Calculated properties

| Crystal | System | Functional | Remark | Theoretical first moment of the majority-spin Ge p-derived in-gap band, measured from the VBM [eV] | Theoretical minimum energy of the majority-spin Ge p impurity band in the band gap, measured from the valence-band edge [eV] | Theoretical majority-spin Ge p gap-level top, E − E_VBM [eV] | Occupancy f of the majority-spin gap level with Ge p character [%] | Share on Ge of the majority-spin Ge p level in the gap [%] |
|---|---|---|---|---|---|---|---|---|
| cubic BN (F-43m) with Ge on 3.12% of the N sites (2.7×10²¹ cm⁻³) | periodic array of neutral dopants, at the undoped r2SCAN lattice, site symmetry 3m, no spin-orbit coupling | r²SCAN | not checked against measurements; another form is close in energy, and other methods may prefer it | 1.84 | 1.37 | 2.15 | 100 | 33 |